Calculated properties

| Compound | Space group | Method | R at λ = 450 nm [%] | R at λ = 550 nm [%] | R at λ = 633 nm [%] | R at λ = 650 nm [%] |
|---|---|---|---|---|---|---|
| In5Pd2La4 | P2/m | r2SCAN | 47 | 53 | 57 | 58 |
| Ga5CuPtBa | Imm2 | r2SCAN | 61 | 64 | 64 | 64 |
| Mg3PtCu2 | P-3m1 | r2SCAN | 71 | 75 | 76 | 76 |
| filled skutterudite Ru4LaAs12 | Im-3 | r2SCAN | 50 | 48 | 47 | 47 |